According to r2SCAN-L, Nb3WO8 [Pm-3m] (+2.4% uniaxial strain along [111]) has a cell volume per atom of 10.3 Å3/atom. At the DFT-r2SCAN level, ordered AlSiAs<sub>0.25</sub>P<sub>0.75</sub> [Cm] shows a cell volume per atom of 20.9 Å3/atom. At the PBE0 level, Sn2SSe [Cm] (remark: doubtful: the cell's symmetry or starting geometry may have kept it from a lower structure) shows a cell volume per atom of 26.0 Å3/atom. According to r2SCAN+SOC, Ti<sub>5</sub>WCu<sub>2</sub> [I4/mmm] has a cell volume per atom of 15.4 Å3/atom. At the PET-OMAD-S+D3(BJ) (machine-learned potential) level, ordered AgInTe<sub>0.5</sub>Se<sub>1.5</sub> [C2] shows a cell volume per atom of 27.6 Å3/atom. According to PET-OMAD-S (machine-learned potential), W2SeSO8 [Cm] has a cell volume per atom of 13.1 Å3/atom. According to DFT-r2SCAN, Ca<sub>5</sub>Pd [P-62m] has a cell volume per atom of 33.6 Å3/atom. At the BEEF-vdW level, ordered SnS<sub>0.75</sub>Se<sub>0.25</sub>Te [P3m1] (remark: doubtful: it relaxed to a cell whose proportions differ from the given one's by over 8%) shows a cell volume per atom of 30.8 Å3/atom. At the DFT-r2SCAN level, Ag<sub>5</sub>BiF<sub>8</sub> [C2/m] shows a cell volume per atom of 16.2 Å3/atom. According to r2SCAN+D3(BJ), Cd<sub>2</sub>BeS<sub>2</sub>Te [P3m1] has a cell volume per atom of 24.2 Å3/atom. At the vdW-DF level, K2Li2TiSe4 [C222] shows a cell volume per atom of 29.2 Å3/atom. At the PET-MAD-S 1.6 (machine-learned potential) level, Rb<sub>2</sub>CdSnBr<sub>6</sub> [R3] shows a cell volume per atom of 35.3 Å3/atom.